DFT results

At the LAK on r2SCAN geometries level, an In atom (bonded to 5 O; 3.94 Å from the defect) at an O vacancy holding two H (charge 0; as one H on metal and a hydroxyl; the missing O was bonded to 3 In; nearest metals In at 2.0 Å, In at 2.1 Å, In at 2.3 Å, Zn at 3.0 Å and Zn at 3.2 Å) in InGaZnO$_{4}$ (amorphous) (remark: such values missed their lab check, which had only other elements; a learned potential made the glass; it may ionize in a larger cell; includes a lasting rearrangement of the glass) shows a quadrupole coupling C_Q of ¹¹⁵In of 287 MHz.